ZrC (Fm-3m), F trapped at a vacancy of Zr; RPBE on rescaled r²SCAN geometries (remark: not checked against measurements; the lone vacancy reconstructs, with host C displaced off the lattice sites); log10 of the vacancy-to-host-atom ratio at which half of the fluorine is trapped at 100 °C -55.5; log10 of the vacancy-to-host-atom ratio at which half of the fluorine is trapped at 400 °C -30.4; log10 of the vacancy-to-host-atom ratio at which half of the fluorine is trapped at 800 °C -18.8